Calculations on hexagonal close-packed Ti with PET-OMAD-S (machine-learned potential) (remark: without LO-TO splitting) yield a top zone-centre optical mode of 228 cm⁻¹.
Calculations on intermetallic ScNi₄Ga (Cmmm, no. 65) with MACE-MPA-0 (machine-learned potential) yield a min. optical phonon freq. at Γ (imag. as negative) of 65.84 cm⁻¹.